Simulation summary

| Crystal | Space group | Theory | Mixing enthalpy with respect to C2/m Si3Ge and C2/m Sn3Ge [meV/atom] |
|---|---|---|---|
| monoclinic ordered Sn0.375Si0.375Ge0.25 | No. 8 | HISS | 92.97 |
| monoclinic ordered Sn0.25Si0.5Ge0.25 | No. 8 | r2SCAN meta-GGA | 64.85 |